{"compound": "β-Si3N4", "system": "V_N center, N site in a shell of 3 Si, mean radius 1.74 Å, charge states -1 and -2 with net moments of 0 μB and 1 μB respectively, the -2 state being metastable", "method": "r2SCAN meta-GGA", "remark": "such energies were too low in their lab check", "vertical photoionization energy (electron release from charge -2) [eV]": 1.52, "vertical emission energy if radiative (hole capture at charge -2) [eV]": 3.46}
{"compound": "gas-phase DEA pathway from Zr(OH)3 to the fragment anion OH⁻ and its neutral counterpart Zr(OH)2", "method": "B2GP-PLYP-D3(BJ)//ωB97X-D3(BJ)", "remark": "not checked against measurements; a ground state's spin is unsure", "thermochemical threshold energy at 0 K [eV]": 4.01}
{"compound": "bare α-Al2O3(0001)", "system": "surface Al atom (bonded to 3 O and H; 0.4 Å above the adsorbate-free surface's top heavy atom) beside intact adsorbed SiHCl3, coverage 0.73 per nm²", "method": "r²SCAN+rVV10", "remark": "at best metastable, as a reacted form is lower; a bond of the surface opens", "shortest bond length Al-O [Å]": 1.69, "longest bond length Al-O [Å]": 1.84, "bond length Al-H [Å]": 1.69}
{"compound": "(001)-oriented SrRuO3/P4mm-PbTiO3/SrRuO3 heterostructure with SrO-terminated electrodes under short-circuit boundary conditions", "system": "17 cation planes thick, ending in TiO2, cubic perovskite SrRuO3 strained to fit the film, abrupt single-domain model, with Sn in place of all the outermost cations at its top interface, polarized toward the top interface", "method": "RPBE on r²SCAN+rVV10 geometries", "remark": "not checked against measurements; sensitive to spin; a band edge is near the Fermi level in r2SCAN+rVV10, so carriers may spill into the film; sensitive to spin in the reference capacitor; carriers spilled into the film in r2SCAN+rVV10, so barriers and fields reflect a pinned band edge, not the interface in the reference capacitor", "shift of the top interface's electron barrier from the stoichiometric interface's [eV]": -0.03}
{"compound": "reaction W((CH3)3CN)2(N(CH3)2)2* → W((CH3)3CN)(N(CH3)2)2* + (CH3)3CN* on Si-terminated tetragonal WSi2(112)", "method": "RPBE//rev-vdW-DF2", "remark": "this method puts whole depositions too far uphill", "reaction energy (each species adsorbed separately) [eV]": -1.07}
{"compound": "gas-phase dissociation SiF2(OSiMe3) → SiF(OSiMe3) + F", "method": "PBE0-D3(BJ)//ωB97X-D3(BJ)", "remark": "not checked against measurements", "bond dissociation energy at 0 K [eV]": 4.59}
{"compound": "amorphous Ta2O5 with 4.7 OH/nm²", "system": "reaction [C2H3O2]H* + HfCl4 → [C2H3O2]HfCl3* + HCl at a full inhibitor layer of acetic acid (bound by AcOH + OH* → C2H3O2* + H2O; 3.9 per nm²), slab cell with a surface area of 1.27 nm²", "method": "r²SCAN+rVV10", "remark": "not checked against measurements; an unconfirmed saddle; one patch of a glass that a learned potential made; the slab has a lower form", "transition-state energy (relative to the separated reactants) [eV]": -0.42, "activation barrier (from the adsorbed state) [eV]": 1.36}
{"compound": "the Σ5 (001) twist grain boundary in fcc Au", "method": "LAK + Landauer transport", "remark": "the same calculation in r2SCAN missed its lab check", "specific resistance [fΩ m²]": 0.247, "mean electron reflection probability [%]": 17.7, "Landauer conductance per area [×10¹⁵ S/m²]": 0.7157}
{"compound": "missing oxygen atom in amorphous In-Ga-Zn oxide with In, Ga and Zn in the atomic ratio 1:3:6", "system": "EF at CBM, ½O2 as reference state, 154-atom structure no. 6", "method": "HISS", "remark": "a learned potential made the glass; not checked against measurements; corrected for the glass's own relaxation", "lowest formation energy plus long-range migration barrier (charge +2) [eV]": 4.74}
{"compound": "CH2NCH2CH2N adsorbed on Al/Ni-terminated NiAl(110)", "method": "r²SCAN+rVV10//rev-vdW-DF2", "remark": "the same calculation in rev-vdW-DF2 missed its lab check", "formation energy (against CH4(g), NH3(g) and H2(g)) [eV]": 3.53}
{"compound": "pseudomorphic Ag on bare Ta-terminated theta-TaN(0001)", "method": "DFT (PBEsol)", "remark": "the same calculation in r2SCAN+rVV10 missed its lab check on wetting", "energy per atom to add monolayer 1 from the unstrained bulk metal (negative if it wets) [eV]": -0.58, "energy per atom to add monolayer 2 from the unstrained bulk metal [eV]": -0.16, "energy per atom to add monolayer 3 from the unstrained bulk metal [eV]": 0.00, "change in surface energy from the first monolayer, against the bulk metal [J/m²]": -1.26, "binding energy per atom of the first monolayer against free atoms (positive if bound) [eV]": 3.67}
{"compound": "polar orthorhombic (Pca21) ZrO2 with Al on 6.25% of the cation sites, compensating vacancies on 1.56% of the O sites and uncompensated vacancies on 1.56% of the O sites", "system": "stress-free, one quasi-random Zr30Al2O62 cell, single domain, axis 1 the long one and 3 along the polarization as counted from fluorite", "method": "r2SCAN meta-GGA", "remark": "not checked against measurements", "piezoelectric constant e33 [C/m²]": -1.28, "piezoelectric constant e31 [C/m²]": -1.63, "piezoelectric constant e32 [C/m²]": -1.65, "piezoelectric constant e15 [C/m²]": -0.33, "piezoelectric constant e24 [C/m²]": 0.92}
{"compound": "I in place of one Si atom 4.2 Å below the Si-terminated MnP-type RhSi(011) surface", "system": "axes b < a < c", "method": "rev-vdW-DF2", "remark": "this method missed its lab check on pure metals; a whole plane shifted sideways, so it may depend on the slab's size", "substitution energy (I taken from gaseous HI minus ½ H2, Si returned to solid Si) [eV]": 2.78}
{"compound": "bare W(110) versus amorphous Si2N2O with 1.7 NH2, 3.4 OH and 3.4 NH per nm²", "system": "initial uptake of tetrakis(dimethylamido)hafnium after the inhibitor aniline (100 Pa; a layer with a one-molecule gap in each cell wherever it stays), precursor pressure of 10 Pa", "method": "transition-state theory on r²SCAN+rVV10 (no better than guessing on published processes)", "remark": "this method missed its lab check on sticking probabilities; first steps on ideal surfaces, not a film's selectivity; one patch of a glass that a learned potential made; the slab has a lower form; this approach missed its lab check on selectivity; uptake on W(110) may be too high", "log10 of the uptake rate on W(110) over that on Si2N2O (150 °C)": 0.0, "log10 of the uptake rate on W(110) over that on Si2N2O (250 °C)": 1.1}
{"compound": "zinc blende GaAs", "space_group": "F-43m", "system": "N_As–V_Ga pair, charge -1, spin 1, about Cs symmetry, nucleus: As with 4 Ga at 2.45 to 2.47 Å, 4.06 Å from the atom with the most spin, mean of 2 alike", "method": "PBEsol on HSE06 geometries", "quadrupole coupling eQVzz/h of ⁷⁵As [MHz]": 6.92, "net spin on the atom (in its Voronoi cell) [electrons]": 0.040}
{"compound": "isolated system of one neutral hafnium atom and one neutral osmium atom", "system": "state: lowest found, ratio: interaction energy / unscreened nuclear repulsion energy", "method": "scalar-relativistic r²SCAN", "remark": "not checked against measurements; lacks spin-orbit coupling, which matters here", "screening function (1.8 Å apart)": -6.76e-05, "screening function (2 Å apart)": -0.000128}
{"compound": "α-cristobalite SiO2(101) surface with 4.9 single silanols/nm²", "system": "etch step (*O)3Zr(OH) + HF(g) → (*O)3ZrF + H2O(g) (HF replacing OH; Zr in place of the reacting Si atom), 1.63 nm² slab model", "method": "r²SCAN+rVV10", "length of the new Zr-F bond in the product [Å]": 1.92}
{"compound": "4H-SiC", "space_group": "P63mc", "system": "Ta_Si center, 1×10²⁰ cm⁻³ defects of charge +1 on quasi-cubic Si sites of the 4H lattice, ignoring scattering by free carriers", "method": "HSE06 (partly with r²SCAN force constants) + T-matrix and Boltzmann transport", "remark": "the same calculation in r2SCAN missed its lab check on dopants that give free carriers; the defect's scattering is probably a little low; from a small supercell, whose images affect the defect strongly", "mean phonon-defect scattering rate from the force-constant change alone (2 THz) [ns⁻¹]": 0.23, "mean phonon-defect scattering rate from the force-constant change alone (3 THz) [ns⁻¹]": 1.2, "mean phonon-defect scattering rate from the force-constant change alone (4 THz) [ns⁻¹]": 4.2, "mean phonon-defect scattering rate from the force-constant change alone (6 THz) [ns⁻¹]": 35, "mean phonon-defect scattering rate from the force-constant change alone (8 THz) [ns⁻¹]": 94, "mean phonon-defect scattering rate from the force-constant change alone (12 THz) [ns⁻¹]": 31}
{"compound": "Re diffusion within the Σ5 symmetric tilt grain boundary with (210) boundary plane and [001] tilt axis in fcc Ir", "method": "r2SCAN meta-GGA", "remark": "this method missed its lab check", "activation energy including any defect formation (along [001]) [eV]": 3.22, "activation energy including any defect formation (along [1-20]) [eV]": 3.27}
{"compound": "adsorbed (CH3)3CNH2 on the Mo–Si-terminated t-MoSi2(110) surface (t = tetragonal)", "method": "optB88-vdW//rev-vdW-DF2", "remark": "the same calculation in rev-vdW-DF2 missed its lab check on binding energies", "harmonic free energy of adsorption at 10 Pa (200 °C) [eV]": -0.10, "harmonic free energy of adsorption at 10 Pa (300 °C) [eV]": 0.16, "harmonic free energy of adsorption at 10 Pa (400 °C) [eV]": 0.42}
{"compound": "clean (110) surface of molybdenum", "system": "surface Mo atom (bonded to 10 Mo, and to 2 Si of the adsorbate; level with the adsorbate-free surface's top heavy atom) beside reacted Si2Cl6 (split into 2 × ClSi (on Mo) and 4 × Cl (on Mo)), coverage = 0.89/nm2", "method": "r²SCAN on r²SCAN+rVV10 geometries", "remark": "other products may be lower", "Bader charge of Mo (ground state) [e]": -0.01, "Bader charge of Mo (with the core hole, counting its charge) [e]": -0.54}
{"compound": "amorphous indium-zinc oxide (5:1 In:Zn)", "system": "O atom (neighbours Zn at 2.01 Å (which has 5 O), In at 2.17 Å (5 O), In at 2.23 Å (6 O), In at 2.31 Å (6 O); 3.99 Å from the defect) at interstitial H (charge -1; as H on metal; nearest metals In at 2.0 Å, In at 2.0 Å, In at 2.7 Å, In at 3.1 Å and In at 3.2 Å)", "method": "HSE06 on r²SCAN geometries", "remark": "such values missed their lab check; a learned potential made the glass; usually not the lowest form at this charge; includes a lasting rearrangement of the glass", "quadrupole coupling C_Q of ¹⁷O [MHz]": -2.79, "field-gradient asymmetry η": 0.82}
{"compound": "bare monoclinic HfO2(-111)", "system": "N atom (in C4H10N; bonded to H and C, and to Hf of the surface) of reacted SiH2(NHtBu)2 (split into C4H12NSi (on Hf and O) and C4H10N (on Hf)), coverage 0.76 per nm²", "method": "r²SCAN ΔSCF on r²SCAN+rVV10 geometries", "remark": "its lab check passed, but had no case like this; other products may be lower", "core-level N 1s binding energy (from the vacuum level of the adsorbate-free surface, calibrated to one measured line) [eV]": 402.14}
{"compound": "the gas-phase dissociative ionization e⁻ + SO2Cl → SO2 + Cl⁺ + 2 e⁻", "method": "B2GP-PLYP-D3(BJ)//ωB97X-D3(BJ)", "remark": "not checked against measurements", "thermochemical threshold energy at 0 K [eV]": 13.27}